{"formula": "33R-SiC", "sg": "R3m", "case": "+1.5% biaxial strain in the (0001) plane", "lab value": "unstrained SiC (33R, R3m): band gap 3.0 eV", "xc": "HSE06", "theoretical electronic band gap [eV]": 2.80}
{"formula": "WMoPtNi", "sg": "Pmmm", "xc": "LDA", "cell volume per atom [A^3/atom]": 13.7}
{"formula": "Nb2MoPt", "sg": "Fm-3m", "xc": "r²SCAN", "density of states within about 0.2 eV of the Fermi energy [states/eV per atom]": 1.191, "mean Fermi speed [10⁵ m/s]": 3.493, "direction-averaged Drude plasma frequency [eV]": 5.561, "⟨ρλ⟩ (orientational average) [10⁻¹⁶ Ω m²]": 6.680}
{"formula": "Cd3MgSe2Te2", "sg": "P3m1", "xc": "r²SCAN", "ΔEf [eV atom⁻¹]": -0.77}